Task: estimate the transition-state theory on HSE06-D3(BJ)//r2SCAN+rVV10 result for the reaction O-H* + HfCl4 → O-HfCl3* + HCl at a full inhibitor layer of CF3C2H4SH (bound by CF3C2H4SH + OH* → C3H4SF3* + H2O; 3.3 per nm²), less one molecule per cell, on a-HfO2 (6.7 OH/nm²) (1.19 nm² cell, gas at 10 Pa) (remark: not checked against measurements; one patch of a glass that a learned potential made; with estimated vibrations).
Answer: log10 of net reaction events per site per second at 150 °C, disregarding competing reactions 2.4, log10 of net reaction events per site per second at 250 °C, disregarding competing reactions 4.0 and log10 of net reaction events per site per second at 350 °C, disregarding competing reactions 4.1